First-principles data

r2SCAN+rVV10 with HSE06 band edges run on Fe4N(110) (Pm-3m) contact to CuGaS2(110) (I-42d) (remark: this method failed a lab check: a barrier's change between two metals on one substrate) finished: φBn = 1.24 eV, φBp = 0.939 eV
r2SCAN+rVV10 with HSE06 band edges run on Pm-3m Ti3AlN(100) on Fm-3m MgO(100) (remark: this method failed a lab check: a barrier's change between two metals on one substrate) finished: φBn = 2.19 eV, φBp = 4.50 eV
r2SCAN+rVV10 with HSE06 band edges run on Ag3Sn(001) (Pmmn) contact to MgSb2O6(100) (P4_2/mnm) (remark: this method failed a lab check: a barrier's change between two metals on one substrate) finished: φBn = -0.00195 eV, φBp = 3.27 eV
r2SCAN+rVV10 with HSE06 band edges run on TiN(100) (Fm-3m) contact to GaSb(100) (F-43m) (remark: this method failed a lab check: a barrier's change between two metals on one substrate) finished: φBn = 0.644 eV, φBp = -0.0295 eV
r2SCAN+rVV10 with HSE06 band edges run on Cu(100) (Fm-3m) contact to NaBr(100) (Fm-3m) (remark: this method failed a lab check: a barrier's change between two metals on one substrate) finished: φBn = 1.70 eV, φBp = 3.63 eV
r2SCAN+rVV10 with HSE06 band edges run on Ru(10-11)/single-layer Sb2Te3 contact (remark: the sheet didn't stay whole; this method failed a lab check: a barrier's change between two contacts, against spectra) finished: φBn = 0.0486 eV, φBp = 0.685 eV
r2SCAN+rVV10 with HSE06 band edges run on Fm-3m Pt(111) on Fm-3m PbF2(111) (remark: this method failed a lab check: a barrier's change between two metals on one substrate) finished: φBn = 3.12 eV, φBp = 2.31 eV
r2SCAN+rVV10 with HSE06 band edges run on Ru(10-10) (P6_3/mmc) contact to BiOCl(001) (P4/nmm) (remark: this method failed a lab check: a barrier's change between two metals on one substrate) finished: φBn = -0.271 eV, φBp = 3.63 eV
r2SCAN+rVV10 with HSE06 band edges run on NbPd3(001) (I4/mmm) contact to NaCl(100) (Fm-3m), lattice match 2 (remark: this method failed a lab check: a barrier's change between two metals on one substrate) finished: φBn = 2.27 eV, φBp = 4.42 eV
r2SCAN+rVV10 with HSE06 band edges run on TiSe2(0001) (P-3m1) contact to MgI2(0001) (P-3m1) (remark: this method failed a lab check: a barrier's change between two metals on one substrate) finished: φBn = 2.86 eV, φBp = 1.27 eV
r2SCAN+rVV10 with HSE06 band edges run on I4/m Nb5Se4(110) on F-43m BeSe(110) (remark: this method failed a lab check: a barrier's change between two metals on one substrate) finished: φBn = 0.950 eV, φBp = 2.39 eV
r2SCAN+rVV10 with HSE06 band edges run on I41/amd Sn(101) on I41/amd HfSiO4(100) (remark: this method failed a lab check: a barrier's change between two metals on one substrate) finished: φBn = 2.55 eV, φBp = 4.74 eV
r2SCAN with hybrid band edges run on PYO4/4H-SiC gate stack (remark: a learned potential made the glass; this method failed a lab check: barrier for electrons) finished: electron barrier from 4H-SiC into PYO4 = 2.54 eV
r2SCAN+rVV10 with HSE06 band edges run on Mo2B(101) (I4/mcm) contact to ZnS(110) (F-43m) (remark: this method failed a lab check: a barrier's change between two metals on one substrate) finished: φBn = 1.34 eV, φBp = 2.06 eV